{"compound": "C13H16N2O2", "space_group": "Cc", "method": "r2SCAN+rVV10", "b-axis hole mass mh,b [mₑ]": 22, "hole effective mass at 2° from the c* axis [mₑ]": 26}
{"compound": "SrLaAgS3", "space_group": "Cmcm", "method": "r2SCAN+rVV10", "hole effective mass along [100] [mₑ]": 1.2, "m*h,∥c [mₑ]": 1.8, "b-axis hole mass mh,b [mₑ]": 1.8}
{"compound": "Sr4N2ICl", "space_group": "R-3m", "method": "r2SCAN+rVV10", "ab-plane hole mass [mₑ]": 9.6}
{"compound": "Sr3ZrF10", "space_group": "Cmcm", "method": "r²SCAN", "m*h,∥c [mₑ]": 7.4, "b-axis hole mass mh,b [mₑ]": 9.0, "hole effective mass along [100] [mₑ]": 31}
{"compound": "KTl2InBr4", "space_group": "P2/m", "method": "r2SCAN+rVV10", "hole effective mass at 7 degrees from the direction perpendicular to the bc plane [mₑ]": 0.36, "effective hole mass at right angles to that direction [mₑ]": 0.37}
{"compound": "palmierite-type Ba3Nb2O8", "method": "r²SCAN", "ab-plane hole mass [mₑ]": 3.4, "m*h,∥c [mₑ]": 2.9}
{"compound": "ordered MgSe0.75S0.25", "space_group": "R3m", "method": "r2SCAN+rVV10", "ab-plane hole mass [mₑ]": 1.3, "m*h,∥c [mₑ]": 36}
{"compound": "C12H12CdO6", "space_group": "C2/c", "method": "r2SCAN+rVV10", "hole effective mass at 8° from the c* axis [mₑ]": 3.0, "b-axis hole mass mh,b [mₑ]": 8.3, "effective hole mass along a direction 8° from the a axis [mₑ]": 31}
{"compound": "CdAl4Sb4S", "space_group": "R3m", "method": "r2SCAN+rVV10", "ab-plane hole mass [mₑ]": 0.39, "m*h,∥c [mₑ]": 7.7}
{"compound": "terbium formate (Tb(HCO2)3)", "space_group": "R3m", "method": "r²SCAN", "ab-plane hole mass [mₑ]": 36, "m*h,∥c [mₑ]": 0.72}
{"compound": "Cs3Cu2Br5", "space_group": "Pnma", "method": "r2SCAN+rVV10", "b-axis hole mass mh,b [mₑ]": 28, "hole effective mass along [100] [mₑ]": 47}
{"compound": "chenite Pb4Cu(SO4)2(OH)6", "method": "r²SCAN", "hole effective mass at 7 degrees from the direction perpendicular to the bc plane [mₑ]": 8.8, "hole effective mass along a direction 5° from [011] [mₑ]": 20}
{"compound": "SrMoF5", "space_group": "C2/c", "method": "r2SCAN+U", "hole effective mass along [100] [mₑ]": 36, "b-axis hole mass mh,b [mₑ]": 44}
{"compound": "Gd3MgAlS7", "space_group": "P63", "method": "r²SCAN", "ab-plane hole mass [mₑ]": 0.95, "m*h,∥c [mₑ]": 1.7}
{"compound": "K2TlRuCl6", "space_group": "P-1", "method": "r2SCAN+rVV10", "hole effective mass along a direction 17° from [1−1−1] [mₑ]": 2.4, "hole effective mass along a direction 18° from [1−11] [mₑ]": 5.5}
{"compound": "SrSn3O4", "space_group": "P-62c", "method": "r²SCAN", "ab-plane hole mass [mₑ]": 1.7, "m*h,∥c [mₑ]": 0.90}